Compound & System & Theory & Remark & Result \\
\hline
an isolated pair of neutral H and Hg atoms & lowest electronic state found, relative to the separate atoms & scalar-relativistic r2SCAN & not checked against measurements & interatomic potential energy U(r) at r = 0.7 Å 45.10 eV; interatomic potential energy U(r) at r = 0.8 Å 26.70 eV; interatomic potential energy U(r) at r = 0.9 Å 15.87 eV; interatomic potential energy U(r) at r = 1 Å 9.279 eV; interatomic potential energy U(r) at r = 1.1 Å 5.198 eV; interatomic potential energy U(r) at r = 1.2 Å 2.671 eV \\
an isolated pair of neutral Ar and Mn atoms & lowest electronic state found, relative to the separate atoms & scalar-relativistic Hartree-Fock & not checked against measurements & interatomic potential energy U(r) at r = 3 Å 0.386 eV; interatomic potential energy U(r) at r = 3.25 Å 0.236 eV; interatomic potential energy U(r) at r = 3.5 Å 0.142 eV \\